LDA+SOC predicts that BiFePbSrO<sub>6</sub> in F-43m (remark: not the ground state) has a magnitude of the largest atomic orbital magnetic moment of 0.028 μB.